Simulation summary

1. NiC2N2SeS (Cm, monoclinic), up-up-down magnetic order: revM06 (remark: doubtful) relative energy E_rel (ferromagnetic start = 0) 9.681 meV per Ni atom